First-principles data

gaseous SiOCl, name: chlorooxosilicon; ωB97M-V//ωB97X-D3(BJ); contribution of oxygen 2p atomic orbitals to the molecular orbital holding the excess electron in the relaxed anion 31 %; contribution of silicon 3s atomic orbitals to the molecular orbital holding the excess electron in the relaxed anion 29 %; contribution of chlorine 3p atomic orbitals to the molecular orbital holding the excess electron in the relaxed anion 20 %; contribution of silicon 3p atomic orbitals to the molecular orbital holding the excess electron in the relaxed anion 14 %; fraction of the excess-electron orbital not spanned by the occupied free-atom shells at the anion equilibrium geometry 5 %; RMS radius of the excess-electron orbital in the relaxed anion 1.9 angstrom
gaseous MnO2F, name: fluorodioxomanganese; ωB97M-V//ωB97X-D3(BJ) (remark: a ground state's spin is unsure); contribution of oxygen 2p atomic orbitals to the molecular orbital holding the excess electron in the relaxed anion 73 %; contribution of manganese 3d atomic orbitals to the molecular orbital holding the excess electron in the relaxed anion 25 %; RMS radius of the excess-electron orbital in the relaxed anion 1.3 angstrom